DFT results

TiSi (Pnma), free-standing 0.91 nm thick (010) film, 5 atomic layers, 300 K, current along [001] by PBEsol on rescaled r²SCAN geometries (remark: not checked against measurements; very sensitive to the Fermi level) → conductance per unit width in the ballistic limit (Fermi energy shifted by -0.2 eV) 3.44 G₀/nm, conductance per unit width in the ballistic limit (Fermi energy shifted by -0.1 eV) 2.97 G₀/nm, conductance per unit width in the ballistic limit (Fermi energy shifted by +0.1 eV) 4.83 G₀/nm, conductance per unit width in the ballistic limit (Fermi energy shifted by +0.2 eV) 6.39 G₀/nm
Ir (iridium) (Fm-3m), free-standing (110) slab, 0.68 nm thick,, thickness: 5 atomic layers, top-side adsorbate: ordered F at 9.5 atoms/nm², temperature: 300 K, transport direction: [001] by PBEsol + non-self-consistent spin-orbit coupling on rescaled r²SCAN geometries (remark: not checked against measurements; functionals differ widely on its moments) → G_ball/W 8.12 G₀/nm, ballistic conductance per unit cross-sectional area 0.929 ×10¹⁵ S/m², ballistic conductance per unit area relative to bulk 0.477, electrical conductivity normalized to the bulk value for the same constant relaxation time 0.196, ballistic conductance normalized to the clean-film value in the same crystallographic direction 0.863
W (tungsten) (Im-3m), free-standing (110) slab, 0.67 nm thick,, thickness: 3 atomic layers, top-side adsorbate: ordered O at 7 atoms/nm², temperature: 300 K, transport direction: [1-1-1] by PBEsol on rescaled r²SCAN geometries (remark: not checked against measurements) → G_ball/W 8.34 G₀/nm, ballistic conductance per unit cross-sectional area 0.965 ×10¹⁵ S/m², ballistic conductance per unit area relative to bulk 1.01, electrical conductivity normalized to the bulk value for the same constant relaxation time 0.573, ballistic conductance normalized to the clean-film value in the same crystallographic direction 0.649
MoSi2 (molybdenum disilicide) (I4/mmm), free-standing (110) slab, 0.91 nm thick,, 4 monolayers, 300 K, transport along [1-1-1] by PBEsol + non-self-consistent spin-orbit coupling on rescaled r²SCAN geometries (remark: not checked against measurements) → G_ball/W 4.71 G₀/nm, ballistic conductance per unit cross-sectional area 0.404 ×10¹⁵ S/m², ballistic conductance per unit area relative to bulk 2.61, electrical conductivity normalized to the bulk value for the same constant relaxation time 1.77
Rh (rhodium) (Fm-3m), free-standing (100) slab, 0.95 nm thick,, 5 monolayers, 300 K, transport along [011] by RPBE on rescaled r²SCAN geometries (remark: not checked against measurements) → G_ball/W 21.5 G₀/nm, ballistic conductance per unit cross-sectional area 1.73 ×10¹⁵ S/m², ballistic conductance per unit area relative to bulk 0.766, electrical conductivity normalized to the bulk value for the same constant relaxation time 0.578
RuAl (ruthenium aluminide) (Pm-3m), free-standing (100) slab, 1.94 nm thick,, 13 atomic layers thick, Al-terminated top and bottom, current in the [011] direction at 300 K by PBEsol + non-self-consistent spin-orbit coupling on rescaled r²SCAN geometries (remark: not checked against measurements) → G_ball/W 25.2 G₀/nm, ballistic conductance per unit cross-sectional area 1.01 ×10¹⁵ S/m², ballistic conductance per unit area relative to bulk 0.755, electrical conductivity normalized to the bulk value for the same constant relaxation time 0.747
CoAl (Pm-3m), free-standing 0.8 nm thick (110) film, 4 atomic layers, with 8.9 Cl atoms/nm² adsorbed in an ordered layer on the top face, 300 K, current along [1-10] by RPBE on rescaled PBEsol geometries (remark: not checked against measurements; the adsorbed atoms are so close that they probably repel and overlap) → G_ball/W 3.76 G₀/nm, ballistic conductance per unit cross-sectional area 0.359 ×10¹⁵ S/m², ballistic conductance per unit area relative to bulk 0.857, electrical conductivity normalized to the bulk value for the same constant relaxation time 0.335, ballistic conductance normalized to the clean-film value in the same crystallographic direction 0.653
Co (cobalt) (P6_3/mmc), free-standing (11-20) slab, 0.49 nm thick,, 4 monolayers, 300 K, transport along [0001] by RPBE on rescaled PBEsol geometries (remark: not checked against measurements) → G_ball/W 6.34 G₀/nm, ballistic conductance per unit cross-sectional area 0.976 ×10¹⁵ S/m², ballistic conductance per unit area relative to bulk 0.731, electrical conductivity normalized to the bulk value for the same constant relaxation time 0.812, ratio of majority-spin to total ballistic conductance 51 %